Simulation summary

r2SCAN+rVV10 shifted to the HSE06 gap run on Au2BiK4Sb (space group Amm2, #38) finished: refractive index na at 589 nm = 4.12, RI at 589 nm (along b) = 2.88, real part of the refractive index for E ∥ c at 589 nm = 4.65
r²SCAN run on FeGeTa (space group Pnma, #62) finished: plasma frequency ωp = 2.27 eV, r.m.s. Fermi speed = 2.52 ×10⁵ m/s, ρ0λ product = 26.0 ×10⁻¹⁶ Ω m², lowest free-carrier plasma energy = 2.13 eV, maximum plasma frequency = 2.37 eV, resistivity scaling figure of merit ρλ for the best axis = 23.4 ×10⁻¹⁶ Ω m²